formula, case, theory, remark, log10(rate on oxidised Mo / rate on SiO2) at 150 °C, log10(rate on oxidised Mo / rate on SiO2) at 250 °C, log10(rate on oxidised Mo / rate on SiO2) at 350 °C
amorphous MoO3 with 4.1 OH per nm² (a model of molybdenum's native oxide) versus amorphous SiO2 with 4.1 OH per nm², "initial uptake of HfCl4 after the inhibitor 3-hexyne (100 Pa; a layer with a one-molecule gap in each cell wherever it stays), precursor at 10 Pa", transition-state theory on optB88-vdW//r2SCAN+rVV10 (no better than guessing on published processes), "r2SCAN+rVV10 missed its lab check on sticking probabilities; first steps on ideal surfaces, not a film's selectivity; one patch of a glass that a learned potential made; the slab has a lower form; this approach missed its lab check on selectivity; uptake on oxidised Mo is rough", 0.0, -0.1, -0.1